ScCdMgN (space group P2/m) (1:1 superlattice) was studied in r²SCAN, where its mean distance from Mg to its 3 nearest neighbours equals 2.105 Å and its mean distance from Cd to its 3 nearest neighbours equals 2.370 Å.